Formula; Case; Functional; Remark; Activation energy for molecular desorption from the Arrhenius equation at 250 °C [eV]; Common logarithm of k_des in s⁻¹ for the molecularly adsorbed species leaving intact at 150 °C; Common logarithm of k_des in s⁻¹ for the molecularly adsorbed species leaving intact at 250 °C; Common logarithm of k_des in s⁻¹ for the molecularly adsorbed species leaving intact at 350 °C
amorphous Si3N4 film surface with NH2 and NH site densities of 4.3 and 4.3 nm⁻², respectively; "HfCl4 adsorbed on a full inhibitor layer of butylamine (bound by BuNH2 → C4H11N*; 1.7 per nm²), less one molecule per cell,, surface cell area 1.16 nm²"; transition-state theory on HSE06-D3(BJ)//r2SCAN+rVV10; "not checked against measurements; one patch of a glass that a learned potential made; the slab has a lower form; with estimated vibrations"; 2.94; -16.3; -9.6; -5.0
methylated a-SiO2 (SiOCH model) with 2.8 Si-CH3 and 1.4 OH per nm²; tetrakis(dimethylamido)zirconium adsorbed, surface cell area 1.45 nm²; transition-state theory on optB88-vdW//r2SCAN+rVV10; "not checked against measurements; one patch of a glass that a learned potential made; the slab may have a lower form"; 1.26; 7.2; 10.1; 12.1